First-principles data

rhombohedral ordered InP0.5Sb0.5 [No. 166] by MACE-MPA-0 (machine-learned potential) → Voigt–Reuss–Hill shear modulus 21.92 GPa, VRH-averaged elastic modulus E 58.02 GPa, elastic constant C11 86.11 GPa, elastic constant C12 41.40 GPa, elastic constant C13 42.72 GPa, elastic constant C33 69.80 GPa
triclinic Al6In3Zn [No. 1] by MACE-MPA-0 (machine-learned potential) → Voigt–Reuss–Hill shear modulus 8.76 GPa, VRH-averaged elastic modulus E 24.75 GPa, ω_max(Γ) of the simulation cell 288.1 cm-1, Poisson's ratio ν_H in the Hill approximation 0.413, longitudinal wave velocity of the polycrystalline aggregate 3.562 km s⁻¹, isotropic aggregate V_S 1.371 km s⁻¹
monoclinic VMnO4 [No. 14] by MACE-MPA-0 (machine-learned potential) → Voigt–Reuss–Hill shear modulus 56.43 GPa, VRH-averaged elastic modulus E 149.2 GPa
wurtzite aluminium nitride [No. 186] by GGA-PBE → Voigt–Reuss–Hill shear modulus 120.4 GPa, VRH-averaged elastic modulus E 299.0 GPa, elastic constant C11 372.4 GPa, elastic constant C12 127.1 GPa, elastic constant C13 97.15 GPa, elastic constant C33 352.1 GPa; vs experiment: shear modulus 130 GPa, Young's modulus 350 GPa (typical value), C11 410 GPa, C12 149 GPa (wurtzite, 298 K), C13 100 GPa (wurtzite, 300 K), C33 395 GPa (wurtzite)